Simulation summary

Calculations on RaGaSiH [P63mc] with DFT (r2SCAN) yield an atomic volume of 22.0 A^3/atom.

Calculations on Cl₂Ge₂Se₃ [Imm2] with DFT (r2SCAN) yield an ε_∞ (r2SCAN) of 4.56.

With phonons alone in r2SCAN, at 300 K, we obtain for Hg₄Pd [Im3̄m] an electron λ_mfp (300 K, r2SCAN) of 10.3 nm.

Calculations on pyrostilpnite Ag₃S₃Sb with DD-r2SCANH with spin-orbit coupling yield a difference between the lowest direct and fundamental band gaps (E_dir − E_g) in DD-r2SCANH of 0.05 eV.

With linear response in PBEsol, we obtain for Ag2CdZn [P4/mmm] a total EPC strength of 0.29.

Calculations on SbTeY [P4/nmm] with r2SCAN+rVV10 yield a theoretical density of 6.71 g cm⁻³, an E_coh of 4.53 eV/atom and a density of states at the Fermi energy of 0.171 per eV per atom.

Calculations on BaNa₂Zn [P4mm] with PBEsol with the coupling to phonons yield a linear specific heat coefficient of 3.48 mJ/(mol K²).

Calculations on TaNb2N5 [Cmc21] with hybrid DFT (HSE06) yield a calculated minimum direct band gap of 2.02 eV.

Calculations on Cu₄KRbSi₂ [R3̄m] with phonons alone in r2SCAN, at 300 K yield an electron λ_mfp (300 K, r2SCAN) of 7.9 nm.

Calculations on CuGa2SbTe2 [I-4m2] with DFT (r2SCAN) yield an E_f of -0.30 eV/atom.

Calculations on As₂Cu₃Rb₃ [R3̄m] with r2SCAN+rVV10 yield an E_f of -0.35 eV/atom.

With vdW-DF3-opt2, we obtain for HgAsO3 [P-31m] a magnetic moment of 0.00 Bohr magnetons per atom.

Calculations on Rb3VO4 [I-42m] with DFT (r2SCAN) yield a theoretical density of 3.67 g cm⁻³, an E_hull (compound itself excluded from the hull) of 64 meV/atom and an E_coh of 4.57 eV/atom.

Calculations on BaAg2S2 [P-3m1] with DFT (r2SCAN) yield a theoretical density of 5.75 g cm⁻³, an E_hull (compound itself excluded from the hull) of 19 meV/atom and an E_coh of 3.79 eV/atom.

With r2SCAN+rVV10, we obtain for K2BaO2 [P-3m1] an atomic volume of 20.7 A^3/atom.

With r2SCAN+D4, we obtain for 1T-S₂Ti [P3̄m1] a theoretical density of 3.18 g cm⁻³ and an E_hull (compound itself excluded from the hull) of -28 meV/atom. As measured, it has a density of 3.22 g/cm³ (hexagonal).